[PBEsol on HSE06 bands + SOC] Al2GaInN4 [Amm2, #38], under biaxial strain of -0.5% in the (001) plane: direction-averaged μe at room temperature = 1032 cm2/V·s, average in-plane electron mobility at room temperature (strain plane) = 1057 cm2/V·s, mobility of electrons along the normal to the strained plane at room temperature = 982.0 cm2/V·s, directionally averaged hole mobility at room temperature = 74.26 cm2/V·s, ⟨μh⟩ in the strained plane (300 K) = 88.63 cm2/V·s, p-type carrier mobility at room temperature, perpendicular to the plane of applied strain = 45.51 cm2/V·s
[PBEsol on HSE06 bands + SOC] BeZnSeTe [R3m], +1.5% uniaxial strain along [1-100]: direction-averaged μe at room temperature = 666.8 cm2/V·s, electron mobility parallel to the applied stress at room temperature = 678.8 cm2/V·s, average μe perpendicular to the stress direction at room temperature = 660.8 cm2/V·s, directionally averaged hole mobility at room temperature = 187.4 cm2/V·s, μh along the stress axis at room temperature = 197.9 cm2/V·s, mean hole mobility transverse to the applied stress at room temperature = 182.2 cm2/V·s
[PBEsol on HSE06 bands + SOC] CsLi2As [R-3m]: direction-averaged μe at room temperature = 101.5 cm2/V·s, electron mobility in the ab plane at room temperature = 91.10 cm2/V·s, electron mobility (∥ c, 300 K) = 122.4 cm2/V·s
[PBEsol on HSE06 bands + SOC] rutile SnO2, uniaxially strained by +1.2% along [001]: direction-averaged μe at room temperature = 393.4 cm2/V·s, electron mobility parallel to the applied stress at room temperature = 500.4 cm2/V·s, average μe perpendicular to the stress direction at room temperature = 339.9 cm2/V·s [observed: SnO2 (P42/mnm): electron mobility = 250 cm²/(V s) (n-type)]